First-principles data

When the (010) face of GaAu2Te3 in Cc (6.6 Å thin film) is calculated with DFT (PBEsol), the electron work function is 5.13 eV.
We ran r2SCAN meta-GGA on the (100) face of Pb5Ba3 in Cmcm (11.1 Å thin film) and found that its electron work function is 2.38 eV.
When the (111) face of gamma-Ni (12.0 Å thin film) is calculated with DFT (PBEsol), the electron work function is 5.20 eV. As measured, the (111) surface of Ni (Fm-3m) has a work function of 5.3 eV ((111) face).
We ran r2SCAN+SOC on the (100) face of Mo4V in C2/m (6.3 Å thin film) and found that its electron work function is 4.07 eV.
We ran DFT (PBEsol) on the (100) face of Al4Ga2La in Cmmm (10.6 Å thin film) and found that its electron work function is 3.99 eV.
We ran MS-PBEl on the (001) surface of Y2SiS in I41/amd (11.3 Å film) and found that its electron work function is 3.64 eV.
We ran rVV10 on an atomically thin sheet of W3Ta2S10 in Cm (1-layer) and found that its electron work function is 5.86 eV.
When the (101) face of Cu4As in I4/m (9.3 Å thin film) is calculated with rev-vdW-DF2, the electron work function is 4.53 eV.
When the (100) face of NiPt2Ta in Pmmn (11.0 Å thin film) is calculated with HSE06 hybrid DFT, the electron work function is 4.94 eV.
When a (11-20) surface slab of Ga2Ir2ScMg (ca. 9 Å thick, outermost gallium exchanged for indium) is calculated with HSE06 hybrid DFT, the electron work function is 4.25 eV.
We ran HSE06 hybrid DFT on the (110) face of NiCo2Fe3 in P4mm (6.9 Å thin film) and found that its electron work function is 4.12 eV.
When the (010) face of PtNbSi in Pnma (3.8 Å thin film) is calculated with HSE06 hybrid DFT, the electron work function is 4.47 eV.
We ran PBEsol+SOC on the (001) face of NpB12 in Fm-3m (3.7 Å thin film) and found that its electron work function is 5.83 eV.
We ran HSE06 hybrid DFT on a (111) surface slab of Ru3V (film thickness ~9 Å) and found that its electron work function is 4.69 eV.
We ran DFT-LDA on the (110) face of Zn4Ca5Ge in P4/mmm (10.1 Å thin film) and found that its electron work function is 2.28 eV.
When the (100) surface of Ta2WB2 in P4/mbm (12.1 Å film) is calculated with r2SCAN+SOC, the electron work function is 4.30 eV.
When the (111) surface of Ca6Sn2O in Fm-3m (16.9 Å film) is calculated with r2SCAN meta-GGA, the electron work function is 3.29 eV.
We ran r2SCAN meta-GGA on the (10-10) face of ordered Zr0.5Ti0.5Mn2 in P-3m1 (8.3 Å thin film) and found that its electron work function is 3.61 eV.
When the (100) face of HfSe in I41md (5.3 Å thin film) is calculated with r2SCAN+rVV10, the electron work function is 4.23 eV.
When the (11-20) surface of RuNi3Cu2 in P3m1 (6.3 Å film) is calculated with HISS (remark: doubtful), the electron work function is 4.26 eV.
We ran DFT (PBEsol) on the (100) face of Mo2WTa in Immm (11.1 Å thin film) and found that its electron work function is 4.20 eV.
We ran r2SCAN meta-GGA on the (10-10) surface of TiTaAl in P63/mmc (7.9 Å film) and found that its electron work function is 3.95 eV.
We ran HSE06 hybrid DFT on a (001) surface slab of RhIr2 (ca. 11 Å thick, outermost rhodium exchanged for gold) and found that its electron work function is 5.55 eV.
We ran r2SCAN meta-GGA on the (110) face of Ag8Pd in I4/mmm (12.1 Å thin film) and found that its electron work function is 4.26 eV.
We ran DFT (PBEsol) on the (100) face of PdV2 in P4/nmm (4.4 Å thin film) and found that its electron work function is 4.19 eV.
We ran DFT (PBEsol) on the (11-20) surface of TaTi2O6 in P-31m (7.4 Å film) and found that its electron work function is 4.54 eV.
We ran r2SCAN-L on the (11-20) face of Pd2HfP2 in P-3m1 (7.8 Å thin film) and found that its electron work function is 4.71 eV.
We ran r2SCAN meta-GGA on the (010) face of TaHf5C6 in C2/m (9.7 Å thin film) and found that its electron work function is 3.25 eV.
We ran DFT (PBEsol) on a Pb dopant on a Sb site (3-fold site) in a sheet of Sc2Sb2Se3Te3 (25% Pb doping) (remark: doubtful) and found that its electron work function is 4.97 eV.
When the (010) face of Ni3La3Ge2 in Cmcm (10.3 Å thin film) is calculated with r2SCAN meta-GGA, the electron work function is 2.30 eV.
We ran HSE06 hybrid DFT on a (110) surface slab of Ni2W (approx. thickness: 11 Å, orientation: {111} (parent cubic basis), substitution: Fe for outermost Ni) (remark: doubtful) and found that its electron work function is 5.32 eV.
When the (010) face of IrTi in Cmcm (8.2 Å thin film) is calculated with r2SCAN meta-GGA, the electron work function is 4.42 eV.